DFT results

compound  space group  system  functional  remark  result
rock salt GaN with Zn on 12.5% of the cation sites and Mo on 4.17% of the cation sites  -  stress-free, one quasi-random Ga40Zn6Mo2N48 cell  r2SCAN  the same calculation in HSE06 missed its lab check  calculated electronic band gap (counting any defect levels) 1.24 eV
α-quartz SiO2  -  P on the Si site (P_Si), spin magnetic moments of 1 and 0 μB in charge states 0 and -1, respectively, metastable in charge state -1  HISS  one charge is never the lowest (negative U); such values missed their lab check  vertical luminescence energy for conduction-band electron capture, initial defect charge 0 0.21 eV; Franck-Condon photoionization energy for electron release from charge -1 4.58 eV; vertical emission energy for radiative hole capture at charge state -1 4.39 eV; Franck-Condon photoionization energy for hole release from charge 0 8.77 eV
gaseous Hf(NMe2)4  -  name: tetrakis(dimethylamido)hafnium (TDMAH)  ωB97M-V without VV10//ωB97X-D3(BJ)  not checked against measurements  mean static electronic polarizability volume α′ 27.3 Å3
monoclinic HfO2  P21/c  F on O's site next to a vacancy of O, in its lowest form at each charge  DD-r2SCAN  the pair may not be bound; not checked against measurements  defect relaxation volume in charge state +3 at EF = E_VBM -0.5 Å3; defect relaxation volume in charge state +3 at EF = E_CBM 3.3 Å3; biaxial strain coefficient of the formation energy ((001) plane, tensile strain positive) in charge state +3, Fermi energy at the valence-band maximum 26 meV/%; strain derivative of the defect formation energy under uniaxial tension along [100], charge state +3, Fermi level at the VBM 95 meV/%
amorphous InGaZnO4 of low density (4.75 g/cm³)  -  Ga atom (with a share of the trapped electrons; neighbours O at 1.77, 1.83 and 1.84 Å; nearest metal Zn at 2.75 Å; 1.71 Å from the defect) at an O vacancy (charge 0; the missing O was bonded to 1 In, 1 Ga and 1 Zn; nearest metals In at 1.6 Å, Ga at 1.7 Å, Zn at 1.8 Å, In at 3.7 Å and Zn at 4.0 Å)  HSE06 ΔSCF on r2SCAN geometries  not checked against measurements; a learned potential made the glass  Ga 2p chemical shift in binding energy, referenced to the average of all Ga sites in the defect-free film -0.32 eV
bare α-Al2O3(0001)  -  surface Al atom (bonded to 3 O, and to Ru of the adsorbate; 0.5 Å above the adsorbate-free surface's top heavy atom) beside intact adsorbed Ru(EtCp)2, coverage 0.73 per nm²  HSE06 ΔSCF on r2SCAN+rVV10 geometries  its lab check passed, but had no case like this; its calibration, in a metal, may not carry over  Al 2p3/2 XPS binding energy referred to the vacuum level of the surface before adsorption and calibrated to a single measured peak 78.30 eV
H-passivated Si(100)-2×1 with each dimer atom bonded to one H  -  reaction MoO2Br2 → MoO2Br* + Br* (opening one of the surface's Si-Si bonds), 1.18 nm² supercell  r2SCAN+rVV10  this method missed its lab check on barriers; a lower path may exist  barrier height measured from the adsorbed state 1.79 eV; transition-state energy relative to the separated reactants 1.33 eV
In-Zn-O in the amorphous phase (In:Zn at. ratio 1:3)  -  In atom (bonded to 5 O; 2.07 Å from the defect) at an O vacancy (charge +2; the missing O was bonded to 1 In and 3 Zn; nearest metals In at 2.1 Å, Zn at 2.3 Å, Zn at 2.7 Å, Zn at 3.1 Å and Zn at 3.2 Å)  HSE06 on r2SCAN geometries  such values missed their lab check, which had only other elements; a learned potential made the glass; the sign means little, as η is near 1  indium-115 quadrupolar coupling C_Q -150 MHz